r²SCAN+rVV10 run on Ti3Co2Cu [P-3m1] finished: density of states within about 0.2 eV of the Fermi energy = 0.591 states/eV per atom, near-EF spin polarization = 34.75 %, highest spin moment of any atom = 1.470 μB
r2SCAN meta-GGA run on TiMoSi2C4 [P3m1], at 12 GPa finished: density of states within about 0.2 eV of the Fermi energy = 0.217 states/eV per atom